DFT results

Cs3Rb3SrI8 in R-3m by r2SCAN+rVV10 -> average volume per atom 54.8 Å^3/atom
Sc4MnZn in #2 by DFT-r2SCAN -> average volume per atom 21.0 Å^3/atom